1. amorphous InGaZnO4 of low density (5.53 g/cm³), O atom (bonded to 3 In and 1 Ga; 2.75 Å from the defect) at an O vacancy holding one H (charge +1; as H on metal; the missing O was bonded to 2 In, 1 Ga and 1 Zn; nearest metals Ga at 1.8 Å, In at 2.2 Å, In at 2.6 Å, Zn at 3.6 Å and Zn at 3.7 Å): r²SCAN (remark: such values missed their lab check; a learned potential made the glass; includes a lasting rearrangement of the glass) quadrupole coupling C_Q of ¹⁷O -2.58 MHz, field-gradient asymmetry η 0.29